Computed values

GeH2ClI in No. 33
functional: HSE06+D3
computed direct band gap: 4.732 eV

HfZrSnS6 in R-3
functional: HSE06+D3(BJ)
computed direct band gap: 1.805 eV

Pb2TiO4 in No. 139, at a pressure of 9 GPa
functional: RS-DDH
computed direct band gap: 2.423 eV

C4H8N10O8 in No. 2, biaxially strained by +3% in the (001) plane
functional: LDA
computed direct band gap: 2.730 eV

CsAcSe2 in P63/mmc
functional: HSE06
computed direct band gap: 3.499 eV
VRH shear modulus G: 16.63 GPa
Young's modulus (Voigt–Reuss–Hill average): 42.16 GPa
elastic constant C11: 56.83 GPa
elastic constant C12: 20.46 GPa
elastic constant C13: 17.26 GPa

Sc2VAsO8 in No. 82, +2% strain along [001], no Poisson relaxation
functional: TASK
computed direct band gap: 3.468 eV

ZrTiGe2O8 in No. 82
functional: mBJ
computed direct band gap: 3.735 eV

orthorhombic Sb2Se3
functional: rev-vdW-DF2
computed direct band gap: 0.788 eV
measured: smallest direct gap = 1.17 eV (orthorhombic, 298 K)

C51H33Cl3O4S4 in P1, at 2 GPa
functional: r2SCAN+D3(BJ)
remark: doubtful: the cell isn't fully relaxed
computed direct band gap: 2.691 eV

Cs2KAsF6 in No. 225
functional: LDA
computed direct band gap: 4.617 eV

SnWO5 in No. 5, +2% uniaxial strain parallel to [010]
functional: HSE06
computed direct band gap: 3.983 eV

Ag2HgSiS2Se2 in No. 5
functional: HSE06
computed direct band gap: 1.433 eV